Calculations on rutile WO2 in P42/mnm with PBE yield a D(E) averaged from about 0.2 eV below to about 0.2 eV above E_F of 0.308 states/eV per atom. Calculations on Ta2NbSi6 in C222, orthorhombic (under biaxial strain of -1% in the (001) plane) with rSCAN yield a D(E) averaged from about 0.2 eV below to about 0.2 eV above E_F of 0.323 states/eV per atom.